Calculated properties

amorphous multicomponent oxide with In, Ga and Zn cations in a mole ratio of 3:2:1, O atom (bonded to 1 In, 1 Ga and 1 Zn at 1.82 to 2.03 Å), defect-free, quenched sample 8; r2SCAN with semicore states (remark: such values missed their lab check; a learned potential made the glass); NQCC C_Q for ¹⁷O: 4.20 MHz
hydroxylated α-Al2O3(0001) with a bridging OH density of 15.3 nm⁻², band of the torsion of CH3 bonded to Si (mixed with the skeletal bend at OH bonded to two Al; skeletal bend at Al bonded to six O; 4 modes per cell) at the reacting site before the step O-SiMe3* + Al2Me6 → O-Al2Me5* + SiMe4 (earlier: SiMe3(NMe2) binds at O-H and loses NMe2 as HNMe2), 1.4 nm² cell; rev-vdW-DF2 (remark: not checked against measurements; less sure, as it couples to atoms that were held); surface-normal component of the infrared intensity per cell: 9.9 km/mol
beta-Si3N4 (0001) surface bearing 6.0 NH2 and 6.0 NH per nm², etch step (*N)2(*NH)SiF + HCl(g) → (*N)(*NH)SiClF + *NH (HCl breaking the Si-N back bond (to *N)), 1.50 nm² cell; rev-vdW-DF2//r2SCAN+rVV10 (remark: not checked against measurements); energy of the product relative to the separated reactants: 1.25 eV; reaction energy ΔE = E(product) − E(separated reactants), most favorable site found: 0.56 eV
amorphous HfO2 surface with F at an areal density of 6.7 atoms/nm², surface Hf atom (bonded to 3 O and 3 F, and to C of the adsorbate; 2.7 Å below the adsorbate-free surface's top heavy atom) beside intact adsorbed CO, coverage 0.84 per nm²; r2SCAN+rVV10 (remark: one small patch, and a learned potential made the glass; the surface is metastable, as it has a lower form); smallest bond length d(Hf–O): 1.95 angstrom; largest bonded Hf–O distance: 2.03 angstrom; smallest bond length d(Hf–F): 2.20 angstrom; largest bonded Hf–F distance: 2.25 angstrom; Hf(surface)-C(adsorbate) bond distance: 2.54 angstrom
hydroxylated α-cristobalite SiO2(101) (4.9 OH/nm², single silanols), etch step (*O)2(*S)SiF + HF(g) + NH3(g) → (*O)2SiF2 + *SH + NH3(g) (HF breaking the Si-S back bond, with NH3 as the proton's relay; S in place of one of the site's O neighbours), 1.63 nm² cell; HSE06-D3(BJ)//r2SCAN+rVV10 (remark: not checked against measurements; a proton is already shared or passed in the adsorbed state); combined adsorption energy E_ads of both molecules in the pre-reaction complex (negative if favourable): -1.62 eV
hydroxylated (001) surface of monoclinic ZrO2 with 7.5 bridging OH groups per nm², band of the bend of OH bonded to two Zr (the 3rd highest in wavenumber of 3 such; 3 modes per cell) at the reacting site before the step O-H* + MoO2Cl2 → O-MoO2Cl* + HCl, 1.1 nm² cell; r2SCAN+rVV10 (remark: less sure, as it couples to atoms that were held); relative contribution of the named vibration to the band: 79 %
layered hexagonal phase of GaN containing beryllium at 12.5% and titanium at 12.5% of the cation sites, constrained to stay flat, stress-free, one quasi-random Ga36Be6Ti6N48 cell; GGA-PBEsol (remark: not checked against measurements); unit-cell edge length a: 3.268 angstrom; c-axis lattice constant: 4.675 angstrom
transition state of the gas-phase abstraction Rh(EtCp)(cod) + OH → Rh(cyclo[C(CHCH3)CHCHCHCH])(cod) + H2O, doublet path; cod: 1,5-cyclooctadiene; ωB97X-D3(BJ); breaking C–H bond length: 1.34 angstrom; C–H Mayer BO (bond being broken): 0.54; length of the forming O–H bond: 1.27 angstrom; Mayer's bond order for the nascent oxygen-hydrogen bond: 0.43
amorphous multicomponent oxide with In, Ga and Zn cations in a mole ratio of 1:4:1, Ga atom (bonded to 4 O; 2.31 Å from the defect) at an O vacancy (charge +2; the missing O was bonded to 3 Ga; nearest metals Ga at 1.7 Å, Ga at 2.3 Å, Ga at 2.3 Å, Ga at 3.4 Å and Ga at 3.6 Å); LAK on r2SCAN geometries (remark: such values missed their lab check; a learned potential made the glass); ⁷¹Ga QCC (C_Q): 20.2 MHz
cubic BN, Ni_B, charge 0, spin 3/2, about Td symmetry, nucleus: B with 4 N at 1.53 to 1.58 Å, 2.6 Å from the atom with the most spin, mean of 12 alike; r2SCAN on HSE06 geometries; Voronoi spin population of the atom: 0.003 electrons
stack of α-In2Se3-type Ga2Se3 (fourfold side down), α-In2Se3-type Ga2Se3 (fourfold side up) and α-In2Se3-type Ga2Se3 (fourfold side down) (bottom to top) in AbBcA BcAaB AbBcA stacking, sites lettered from the bottom, anions in capitals; optB86b-vdW (remark: not checked against measurements; sensitive to the choice of valence shells); interlayer binding energy per van der Waals gap: 19.88 meV/Å²
SiHCl3/iPr-amd-covered CoSi2(111) (Si-terminated, 1.3 iPr-amd/nm²), 1.49 nm² cell, iPr-amd: N,N'-diisopropylacetamidinate; optB88-vdW//rev-vdW-DF2 (remark: the same calculation in rev-vdW-DF2 missed its lab check on clean surfaces); adsorbate binding energy (negative = attractive): -0.58 eV
hydroxylated (0001) surface of hexagonal La2O3 with 10.0 OH groups per nm², F atom (bonded to C; one of 6 alike) of intact adsorbed hexafluoroacetylacetone (enol), coverage 0.83 per nm²; r2SCAN ΔSCF on r2SCAN+rVV10 geometries (remark: its lab check passed, but had no case like this; one of several forms of this termination; the surface is metastable, as it has a lower form; a bond of the surface opens; a little less sure, as it converged slowly); BE(F 1s) relative to E_vac of the surface prior to adsorption (single-line experimental calibration): 692.04 eV
wurtzite ZnO in P63mc, Au on Zn's site, net spin 1 μB at charge 0 and 0 μB at charge -1; HSE06 (remark: such energies were too low in their lab check); vertical luminescence energy for conduction-band electron capture, initial defect charge 0: 0.09 eV; Franck-Condon photoionization energy for electron release from charge -1: 1.76 eV; vertical emission energy for radiative capture of a hole by the defect in charge state -1: 0.79 eV; vertical absorption energy for exciting a valence band electron to the defect at charge 0: 2.45 eV
SiMe3Cl adsorbed on GaN(0001), with H on three in four of the top Ga atoms, coverage 0.95 per nm², reacted: split into SiC3H9 (on H) and Cl (on Ga), 1 Si-Cl bond opened; HSE06-D3//r2SCAN+rVV10 (remark: not checked against measurements; the slab has an unscreened polarization field; other products may be lower); reactive adsorption energy from the gas (negative if exothermic): -1.46 eV
H/Si(100)-(2×1) (1 ML, one H per dimer atom), N atom (in C9H17HfN2; bonded to 2 C and Hf; one of 2 alike) of the adsorbed product of the step Si-H* + HfCp(NMe2)3 → Si-Hf(C5H5)(NMe2)2* + HNMe2, coverage 0.85 per nm²; PBEsol ΔSCF on r2SCAN+rVV10 geometries (remark: not checked against measurements; the product may have lower forms); N 1s core-level shift (CLS) vs. N bonded to 2 C and Hf in gas-phase CpHf(NMe2)3, averaged over 3 such atoms: -0.15 eV
HfN in Fm-3m, no. 225, Nb diffusing by the vacancy mechanism, on Hf's site, paired with a vacancy of Hf; r²SCAN (remark: not checked against measurements; activation energies built on it missed their lab check); migration energy for three-dimensional diffusion: 4.56 eV; maximum saddle-point energy of the dopant-moving jumps, with the lowest dopant–vacancy pair as zero: 4.56 eV
hydroxylated β-Ga2O3(010), with 5.8 terminal OH and 5.8 bridging OH per nm², reaction O-In(NMe2)2* + H2O → O-In(NMe2)(OH)* + HNMe2 (co-reactant's ligand exchange; following O-H* + In(NMe2)3 → O-In(NMe2)2* + HNMe2; the grafted In is bonded to one O and two OH of the surface), 1.37 nm² cell; ωB97M-V//r2SCAN+rVV10 (remark: r2SCAN+rVV10 missed its lab check on barriers; a barrierless path may exist; a higher saddle may lie on the way; the saddle covers only a later part of the step; the saddle covers only part of the step); reverse reaction barrier relative to the adsorbed product state: 0.00 eV
Fe monomer at a close-packed step on W(110); transition-state theory on PBEsol with r2SCAN+rVV10's prefactor (remark: the same calculation in r2SCAN+rVV10 missed its lab check on barriers); per-path rate constant for hopping along the foot of the step at 25 °C: 880 s⁻¹; per-path rate constant for hopping along the foot of the step at 100 °C: 74000 s⁻¹; per-path rate constant for hopping along the foot of the step at 250 °C: 1.1e+07 s⁻¹; per-path rate constant for hopping along the foot of the step at 400 °C: 1.9e+08 s⁻¹
thermal ALD of RuAl on Al-terminated RuAl(100) from Ru(acac)3, then Al(CH3CH(CH2)CH3)3, doses: 10 Pa for 2 s then 100 Pa for 10 s, with 5 s purges, acac: acetylacetonate; a mean-field microkinetic model on optB88-vdW//rev-vdW-DF2 (worse than guessing on published processes) (remark: this model missed its lab check; the model has no sink for the precursor's carbon, so any that stays limits growth; saturation is unsure, as dense layers rebuild the surface; no growth of RuAl, with solid Al2O3 favoured; that may be false, as this functional puts deposition too far uphill; the co-reactant alone keeps depositing its own metal; not yet steady); net Ru atom uptake per ALD cycle at 200 °C: 0.041 atoms/nm²
an extra Mo atom in amorphous La2Si2O7, charge 0, mean over cells; r²SCAN (remark: not checked against measurements; a learned potential made the glass); barrier to diffuse 10 Å from its lowest-energy site: 2.68 eV
Ti(0001) with 0.8 I per nm² on its terrace, etch step *Ti + *I → TiI(g) (the Ti is an adatom, and takes I from the terrace), 1.19 nm² cell; r2SCAN+rVV10 (remark: r2SCAN+rVV10's magnetism here may be an artefact); ZPE correction to the activation energy: 0.00 eV
Si at the Σ = 19 (331)[1-10] symmetric tilt boundary in face-centered cubic Cu, substituting for Cu, 0.9 solute atoms per nm²; r2SCAN + Landauer transport (remark: this method missed its lab check on pure metals' clean boundaries; may not be converged); solute contribution to the specific grain boundary resistance: 0.005 fΩ m²; RA: 0.260 fΩ m²; average reflection probability R: 23.1 %; conductance per area from the Landauer formula: 0.8892 ×10¹⁵ S/m²
AlH3(N(CH3)3)* on Al-terminated NiAl(100); r2SCAN+rVV10//rev-vdW-DF2 (remark: the same calculation in rev-vdW-DF2 missed its lab check); adsorbate binding energy (negative = attractive): -3.17 eV; formation energy w.r.t. Al(s) + CH4(g) + NH3(g) + H2(g): -0.24 eV
amorphous In-Ga oxide (In:Ga = 2:1), O atom (bonded to 1 In and 2 Ga at 1.89 to 2.12 Å), defect-free, quenched sample 3; r2SCAN with semicore states (remark: such values missed their lab check; a learned potential made the glass); NQCC C_Q for ¹⁷O: 5.41 MHz
Br-adsorbed InP(110) (θ = 1.4 Br/nm², initially adsorbate-free surface), 1.47 nm² cell; r2SCAN+rVV10 (remark: this method missed its lab check on level shifts); E_VBM − E_vac for the upper half of the slab: -5.80 eV; lowest empty level of the top half of the slab, measured from vacuum: -4.33 eV
Cu(CF2C(O)CHC(CF3)O)* → Cu* + CF2C(O)CHC(CF3)O* at the Al/Cu-terminated η2-CuAl(001) surface, with axes labelled so that b < c < a; RPBE//rev-vdW-DF2 (remark: DFT didn't follow the whole path); Ea from the adsorbed reactant: 0.36 eV
single In atom adsorbed on TiN(111) with a complete O overlayer at the bulk-continuation N sites; rev-vdW-DF2 (remark: the same calculation in r2SCAN+rVV10 missed its lab check on barriers; an idealized termination); lowest hopping diffusion barrier: 0.042 eV
the gas-phase dissociative electron attachment e⁻ + Ru(CO)4(NCMe) → Ru(CO)3(NCMe)⁻ (rearranged) + CO, NCMe: acetonitrile; B2GP-PLYP-D3(BJ)//ωB97X-D3(BJ) (remark: not checked against measurements); thermodynamic threshold energy at 0 K: 0.11 eV
Ni3Si in Pm-3m, no. 221, Cl hopping between interstitial positions; r2SCAN+rVV10 + harmonic transition-state theory on rescaled r2SCAN geometries and vibrations (remark: not checked against measurements; the small cell strains the interstitial, raising its energy; the small cell strains the saddle, raising its energy; most of the impurity would be trapped at vacancies, so a measured diffusivity would be lower; reaching this path from the most stable site may cost more); base-10 logarithm of the diffusivity D (m²/s) at 100 °C: -9.0; base-10 logarithm of the diffusivity D (m²/s) at 400 °C: -8.3; base-10 logarithm of the diffusivity D (m²/s) at 800 °C: -8.0; Arrhenius activation energy Ea of diffusion at 400 °C: 0.10 eV; log₁₀ of the diffusivity prefactor in m²/s at 400 °C: -7.6
MoSi2 in I4/mmm, no. 139, Sc diffusing by the vacancy mechanism, on Mo's site, paired with a vacancy of Mo; r²SCAN; QTAIM (Bader) net atomic charge of Sc at the saddle point: 1.27 e; local magnetic moment on Sc in the transition state: 0 μB; relaxation volume at the saddle point: 12.9 Å³; shortest Sc-Si interatomic distance at the saddle point: 2.53 angstrom; shortest Sc-Mo interatomic distance at the saddle point: 3.22 angstrom
gas-phase oxidative addition Rh(C2H4)Cp + HBr → RhH(C2H4)CpBr; ωB97X-D3(BJ); Br–H distance in the product (broken bond): 2.66 angstrom; residual Br···H Mayer bond order in the product after cleavage of that bond: 0.02; new Rh–Br bond length in the product: 2.45 angstrom; Mayer bond order of the product's new rhodium–bromine bond: 0.82; new Rh–H bond length in the product: 1.53 angstrom; Mayer bond order of the product's new rhodium–hydrogen bond: 0.81